First-principles data

Calculations on a sheet of rhombohedral tin zinc sulfide (SnZnS$_2$) in R3m, No. 160 (1-layer slab) with DFT (LDA) (remark: doubtful) yield an ionization energy of 6.22 eV.
Calculations on the (111) surface of antifluorite Mg2Sn in Fm-3m (3.9 Å film) with revPBE yield an ionization energy of 3.70 eV.
With PBE+D3(BJ), we obtain for a sheet of monoclinic BiSbN$_2$F$_2$ in C2/c, No. 15 (1-layer slab) an ionization energy of 6.38 eV.
With DFT-PBE, we obtain for monoclinic ordered AlP$_{0.75}$As$_{0.25}$(010) surface in Cm, No. 8 (7.9 Å thin film) an ionization energy of 5.66 eV.